Calculated properties

At the RPBE//rev-vdW-DF2 level, the reaction CHOH* → CH* + OH* on Si-terminated HfSi(210) (axes b < c < a) (remark: not checked against measurements) shows a ΔE of reaction with adsorbates at infinite separation of -1.47 eV. At the rev-vdW-DF2 level, the AlH3Cl* + Cu* → AlH2Cl* + CuH* step on Al/Cu-terminated η2-phase CuAl(001) in the b < c < a axis setting (remark: this method puts whole depositions too far uphill) shows a ΔE of reaction with adsorbates at infinite separation of -0.28 eV. According to rev-vdW-DF2, HCOOH(ad) → HCOO(ad) + H(ad) on Cp/Mo(321) (Cp precoverage 2.4 × 10¹⁴ cm⁻²) (A = 1.67 nm²) (remark: not checked against measurements; the layer has a lower arrangement that the search missed) has a ΔE of reaction with adsorbates at infinite separation of -1.32 eV. According to rev-vdW-DF2, the elementary step H2* → 2 H* on the Al/Rh-terminated (110) surface of RhAl bearing 3.0 preadsorbed N(CH3)2 per nm² (A = 1.01 nm²) (remark: not checked against measurements; it may split as it lands) has a ΔE of reaction with adsorbates at infinite separation of -0.68 eV. At the rev-vdW-DF2 level, the elementary step HCOOH* ⟶ HCOO* + H* on a Ru(10-15) surface precovered with 2,4-dimethylpentadienyl (C7H11) at 1.2 nm⁻² (1.69 nm² cell, dmpd: 2,4-dimethylpentadienyl) (remark: not checked against measurements) shows a ΔE of reaction with adsorbates at infinite separation of -1.26 eV. At the rev-vdW-DF2//r2SCAN+rVV10 level, the reaction O-H* + O-Zr(C5H5)(NMe2)2* → (O)2Zr(C5H5)(NMe2)* + HNMe2 (later ligand exchange; following O-H* + ZrCp(NMe2)3 → O-Zr(C5H5)(NMe2)2* + HNMe2; the grafted Zr is bonded to two O of the surface) on hydroxylated monoclinic HfO2(-111), with 2.3 terminal OH and 2.3 bridging OH per nm² (1.31 nm² cell) (remark: not checked against measurements) shows an energy change of reaction, final state = separated products of 1.20 eV, a reaction energy to separated products at the most favorable site found of 0.77 eV, a pre-desorption reaction energy (to adsorbed products) of 0.70 eV and a desorption energy of the volatile product of 0.50 eV. At the r2SCAN on r2SCAN+rVV10 geometries level, the reaction Si-O + HF → Si-F + H-O of one molecule with one Si-O bond in La2Si2O7 (amorphous) (minimum over the sampled bonds of this type) (remark: the same calculation in r2SCAN+rVV10 missed its lab check on reaction energies; a learned potential made the glass; the search is unsure in glasses with a metal) shows a ΔE_rxn (vs. free molecule + empty glass, negative = favourable) of -1.17 eV. According to r2SCAN+rVV10//rev-vdW-DF2, the elementary step AlH(CH3)2* → AlH(CH3)* + CH3* on IrAl(110) (Al/Ir termination) precovered with 9.8 F per nm² (A = 1.02 nm²) (remark: this method puts whole depositions too far uphill; the surface itself rearranges; the layer rearranges into a higher form than its reference, and a lower one may exist; an adsorbed state may be short-lived; it may split as it lands; the layer has a lower arrangement that the search missed; the search may have missed a lower arrangement of the layer; may include a further rebuilding of the surface) has a ΔE of reaction with adsorbates at infinite separation of -0.53 eV. At the r2SCAN+rVV10//rev-vdW-DF2 level, the reaction BHF* → BH* + F* on Ir(100) (remark: not checked against measurements) shows a ΔE of reaction with adsorbates at infinite separation of -0.24 eV. At the rev-vdW-DF2 level, RhO(CH2CHCH2)* dissociation into RhO* and CH2CHCH2* on Rh(100) (remark: this method puts whole depositions too far uphill) shows a ΔE of reaction with adsorbates at infinite separation of 0.01 eV. At the rev-vdW-DF2//r2SCAN+rVV10 level, the ligand transfer O* + SOF2 → O-SOF* + F*, which hands F to a top In atom (originally bonded to 5 O) on bare bixbyite-type In2O3(111) (cell area 1.78 nm²) (remark: not checked against measurements; a halogen has also taken the site of a surface O) shows a minimum ΔE_rxn over the sites sampled (separated reactants → product) of -1.80 eV. At the PBE0-D3(BJ) on r2SCAN+rVV10 geometries level, the reaction Si-C + HBr → Si-Br + H-C of one molecule with one Si-C bond in a-SiC:H (42 at.% H, Si40C44H60) (at one 1.88 Å bond picked as typical, with the attacked Si bonded to 3 C and 1 Si, and the leaving C to 2 H and 2 Si at angles of 101°, 113° and 116° to the bond) (remark: the same calculation in r2SCAN+rVV10 missed its lab check on reaction energies; the glass is a bond-switching model) shows a ΔE_rxn (vs. free molecule + empty glass, negative = favourable) of 0.10 eV.